{"compound": "tetragonal NiCuAl", "space_group": "I4mm, No. 107", "method": "MACE-MPA-0 (machine-learned potential)", "formation enthalpy [eV atom⁻¹]": -0.4}
{"compound": "monoclinic IrPtCo₂Si₄", "space_group": "Pm, No. 6", "system": "superlattice, 2/2 stacking", "method": "PBE", "formation enthalpy [eV atom⁻¹]": -0.6}
{"compound": "monoclinic ZrSnSe₂S₂", "space_group": "Cm, No. 8", "system": "superlattice, 1/1 stacking", "method": "r2SCAN+D3(BJ)", "formation enthalpy [eV atom⁻¹]": -1.1}
{"compound": "tetragonal NiIr", "space_group": "P4/mmm, No. 123", "system": "superlattice, 1/1 stacking", "method": "PBE", "formation enthalpy [eV atom⁻¹]": 0.0}
{"compound": "RuRhCo2", "space_group": "P3m1", "method": "PBEsol", "formation enthalpy [eV atom⁻¹]": 0.1}
{"compound": "orthorhombic TiAlW₄", "space_group": "Cmme, No. 67", "system": "superlattice, 2/2 stacking", "method": "PBEsol", "formation enthalpy [eV atom⁻¹]": 0.0}
{"compound": "RbAuTe", "space_group": "Pmma", "method": "r²SCAN", "remark": "doubtful: it includes the strain energy of another functional's geometry", "formation enthalpy [eV atom⁻¹]": -0.8}
{"compound": "Nb2AsP", "space_group": "Cm", "method": "LDA", "remark": "doubtful: it includes the strain energy of another functional's geometry", "formation enthalpy [eV atom⁻¹]": -0.9}
{"compound": "orthorhombic PdSi", "method": "rSCAN", "remark": "doubtful: it includes the strain energy of another functional's geometry", "formation enthalpy [eV atom⁻¹]": -0.5, "experiment": "formation enthalpy -57.8 kJ/mol"}
{"compound": "GaAlSb2", "space_group": "P-4m2", "method": "PBEsol", "remark": "doubtful: it includes the strain energy of another functional's geometry", "formation enthalpy [eV atom⁻¹]": -0.1}
{"compound": "GaSe", "system": "2D sheet", "method": "MACE-MPA-0 (machine-learned potential)", "remark": "doubtful: it includes the strain energy of another functional's geometry", "formation enthalpy [eV atom⁻¹]": -0.6}
{"compound": "KLaHfTiO6", "space_group": "Pm", "system": "1 + 1 superlattice", "method": "SevenNet-0+D3(BJ) (machine-learned potential)", "formation enthalpy [eV atom⁻¹]": -3.3}
{"compound": "orthorhombic HfVO₄", "space_group": "Cmmm, No. 65", "system": "superlattice, 1/1 stacking", "method": "PBE", "remark": "doubtful: it includes the strain energy of another functional's geometry", "formation enthalpy [eV atom⁻¹]": -2.9}
{"compound": "Bi₂Te₃", "system": "2D sheet", "method": "PBE+D3(BJ)", "formation enthalpy [eV atom⁻¹]": -0.1}
{"compound": "tetragonal Ti₂AgLi", "space_group": "P4mm, No. 99", "method": "PBE", "formation enthalpy [eV atom⁻¹]": 0.0}
{"compound": "tetragonal YPtZn", "space_group": "I4mm, No. 107", "method": "PET-OMAD-S (machine-learned potential)", "formation enthalpy [eV atom⁻¹]": -0.8}
{"compound": "monoclinic PtPdSiGe", "space_group": "Pc, No. 7", "system": "superlattice, 2/2 stacking", "method": "optB86b-vdW", "remark": "doubtful: it includes the strain energy of another functional's geometry", "formation enthalpy [eV atom⁻¹]": -0.5}
{"compound": "monoclinic Hf₂TiSnC₂O₂", "space_group": "Pm, No. 6", "system": "superlattice, 1/1 stacking", "method": "r²SCAN", "formation enthalpy [eV atom⁻¹]": -1.5}
{"compound": "trigonal HgZnSeS", "space_group": "P3m1, No. 156", "system": "superlattice, 3/3 stacking", "method": "PBE", "formation enthalpy [eV atom⁻¹]": -0.4}
{"compound": "ScGaN2", "space_group": "C2/m", "method": "PBEsol", "formation enthalpy [eV atom⁻¹]": -1.1}
{"compound": "orthorhombic Sc₄AlInN₆", "space_group": "Pmmm, No. 47", "system": "superlattice, 1/1 stacking", "method": "PBE", "formation enthalpy [eV atom⁻¹]": -1.3}
{"compound": "NaInSe2", "space_group": "I-42d", "method": "r²SCAN", "formation enthalpy [eV atom⁻¹]": -1.0}
{"compound": "trigonal Be₂YNbSiGe", "space_group": "P3m1, No. 156", "system": "superlattice, 1/1 stacking", "method": "WC", "remark": "doubtful: it includes the strain energy of another functional's geometry", "formation enthalpy [eV atom⁻¹]": -0.6}
{"compound": "hexagonal Mg₂Cu₄SnSi", "space_group": "P-6m2, No. 187", "system": "superlattice, 1/1 stacking", "method": "MACE-MPA-0 (machine-learned potential)", "formation enthalpy [eV atom⁻¹]": -0.1}